Formula; Space group; Case; Method; Density of states N(E) averaged over approximately EF ± 0.2 eV [states/eV per atom]; Fermi-surface average of vF [10⁵ m/s]; Spin polarisation near the Fermi level [%]; Highest spin moment of any atom [Bohr magnetons]; Energy relative to the unstrained structure [meV per atom]; avg. in-plane stress (+ = tension) [GPa]
orthorhombic Fe2NiPt; Pmm2, #25; -1.5% biaxial strain in the (010) plane, other dimensions held; DFT-LDA; 0.941; 2.786; -14.80; 2.522; 9.995; -9.534